First-principles data

[rVV10] rhombohedral Ge1 Sc2 Se2 Te2 (space group R3m), Cl atom occupying a Se lattice site (3-fold site), 1 of 8 replaced: unit-cell parameter a = 3.981 Å, c-axis length = 41.39 Å, average distance from the dopant site to its 3 nearest neighbors = 2.685 Å, lattice volume change on a per-atom basis = -0.658 %
[PBEsol] CdHgS2 (space group P3m1), Br substituting for S (next to 3 Cd and 1 Hg), 12.5% Br: unit-cell parameter a = 4.237 Å, c-axis length = 6.803 Å, average distance from the dopant site to its 4 nearest neighbors = 2.885 Å, lattice volume change on a per-atom basis = 5.206 %
[r2SCAN+D3(BJ)] hexagonal Mo1 S4 W1 (space group P-6m2), Sb atom occupying a W lattice site, 1 of 4 replaced: unit-cell parameter a = 3.252 Å, c-axis length = 12.21 Å, average distance from the dopant site to its 6 nearest neighbors = 2.523 Å, lattice volume change on a per-atom basis = 4.032 %
[rev-vdW-DF2] cotunnite-type SnCl2, O atom occupying a Cl lattice site (3-fold site), 1 of 16 replaced: unit-cell parameter a = 7.936 Å, b lattice parameter = 4.367 Å, c-axis length = 9.220 Å, average distance from the dopant site to its 3 nearest neighbors = 2.168 Å, lattice volume change on a per-atom basis = 1.290 %